Simulation summary

Q: What does PBE give for Al3Ge2 (P4/mbm) (remark: doubtful: it relaxed to a cell whose proportions differ from the given one's by over 8%)?
A: The electronic density of states near the Fermi level (within about 0.2 eV) is 0.392 states/eV per atom.

Q: What does PBE give for Nb2CN (R-3m, rhombohedral) (+1% biaxial strain parallel to (10-10))?
A: The electronic density of states near the Fermi level (within about 0.2 eV) is 0.315 states/eV per atom and the avg. Fermi velocity v_F is 7.300 10⁵ m/s.

Task: estimate the SCAN result for HfZrN2 (P4/mmm).
Answer: electronic density of states near the Fermi level (within about 0.2 eV) 0.302 states/eV per atom and avg. Fermi velocity v_F 10.44 10⁵ m/s

Q: What does PBE give for SnCdSbCl (Amm2, orthorhombic)?
A: The electronic density of states near the Fermi level (within about 0.2 eV) is 0.294 states/eV per atom and the avg. Fermi velocity v_F is 7.458 10⁵ m/s.